Task: estimate the HSE06 hybrid DFT result for plumboselite (Pb₃O₂(SeO₃)).
Answer: calculated smallest valence-to-conduction band separation at the same k-point 3.58 eV

Q: What does HSE06 hybrid DFT give for YGaS₂ (space group R-3m)?
A: The calculated smallest valence-to-conduction band separation at the same k-point is 2.48 eV.

Task: estimate the HSE06 hybrid DFT result for CdZnP₂S₆ (space group C2).
Answer: calculated smallest valence-to-conduction band separation at the same k-point 3.55 eV

Task: estimate the HSE06 hybrid DFT result for LuSF (space group R-3m).
Answer: calculated smallest valence-to-conduction band separation at the same k-point 4.31 eV

Task: estimate the HSE06 hybrid DFT result for CsYO2 (space group R-3m).
Answer: calculated smallest valence-to-conduction band separation at the same k-point 4.18 eV

Q: What does HSE06 hybrid DFT give for Ag₄P₂S₇ (space group C2/c)?
A: The calculated smallest valence-to-conduction band separation at the same k-point is 3.01 eV, the mass density is 4.14 g cm⁻³ and the E_compound − E_competing phases is 5 meV atom⁻¹.
Measurements on it find a density of 4.36 g/cm³ (monoclinic, X-ray density, X-ray diffraction).

Task: estimate the HSE06 hybrid DFT result for MgGaCl₃ (space group R3c).
Answer: calculated smallest valence-to-conduction band separation at the same k-point 4.98 eV

Q: What does r²SCAN+rVV10 give for Na2Li2BaP2 (space group R-3m)?
A: The calculated smallest valence-to-conduction band separation at the same k-point is 1.64 eV.

Task: estimate the HSE06+D3 result for thorium nitride bromide (space group P4/nmm).
Answer: calculated smallest valence-to-conduction band separation at the same k-point 3.65 eV, mass density 8.95 g cm⁻³ and E_compound − E_competing phases -335 meV atom⁻¹

Task: estimate the r2SCAN meta-GGA result for NaRh₂O₃(OH) (space group P2₁/m).
Answer: calculated smallest valence-to-conduction band separation at the same k-point 1.69 eV

Q: What does HSE06 hybrid DFT give for K₄BaBi₂ (space group R-3m)?
A: The calculated smallest valence-to-conduction band separation at the same k-point is 0.72 eV.

Q: What does HSE06 hybrid DFT give for Ra₂AsBr (space group R-3m)?
A: The calculated smallest valence-to-conduction band separation at the same k-point is 1.84 eV.